- K<sub>2</sub>GeAs<sub>2</sub> (#72), bands: hse06, direction: fastest, kelvin: 300, field: 40, length: 50, mass: 0.4: ensemble Monte Carlo (on r2SCAN's valleys corrected by HSE06, with an input set by hand) (remark: with an input chosen by hand, with couplings borrowed from higher states) electron v<sub>d</sub> (40 kV/cm) 0.24 10⁷ cm/s, electron ⟨E⟩ at 40 kV/cm 0.0437 eV, electron ⟨v⟩ over the first 50 nm travelled at F = 40 kV/cm 0.22 10⁷ cm/s, Monte Carlo electron mobility along the field 61 cm² V⁻¹ s⁻¹